First-principles data

* wet-etch step in which H3PO4 in water breaks the Ga-O bond of the Ga2O3 cluster model Ga(OH)F(H2O)-OGa(OH)2(H2O), microsolvated by 3 extra waters, 1 mol/L etchant, metal binds the entering ligand first: LC-ωPBE-D3(BJ)/SMD//B3LYP-D4 (remark: this method missed its lab check; includes the metal's uptake of water; the metal may hold too few waters; forms with a further bridge, which can be much lower, were left out) Gibbs energy of the reactant complex relative to the separated reactants (25 °C) -3.0 kJ/mol, Gibbs energy of the first transition state relative to the separated reactants (Ga-O forms and H transfer, 25 °C) 10.9 kJ/mol, Gibbs energy of the intermediate relative to the separated reactants (with the bond whole and a new group other than water on the metal, 25 °C) -46.7 kJ/mol, Gibbs energy of the second transition state relative to the separated reactants (Ga-O breaks, 25 °C) -0.3 kJ/mol, Gibbs energy of the product complex relative to the separated reactants (25 °C) -13.8 kJ/mol
* aqueous oxidation of the Si-Si bond of SiF-Si under the dimer of a nine-atom cage cut from Si(100) and capped with H (a cluster model of silicon) by peracetic acid, 3 extra explicit H2O, [etchant] = 1 M, multistep oxidation pathway: ωB97M-V/C-PCM//B3LYP-D4 (remark: this method missed its lab check) Gibbs energy of the reactant complex relative to the separated reactants (25 °C) 30.1 kJ/mol, Gibbs energy of the first transition state relative to the separated reactants (Si-O forms and H transfer, 25 °C) 76.1 kJ/mol, Gibbs energy of the intermediate relative to the separated reactants (adduct, 25 °C) 75.3 kJ/mol, Gibbs energy of the second transition state relative to the separated reactants (Si-O forms, Si-Si breaks, O-O breaks and H transfer, 25 °C) 90.0 kJ/mol, Gibbs energy of the product complex relative to the separated reactants (25 °C) -484.0 kJ/mol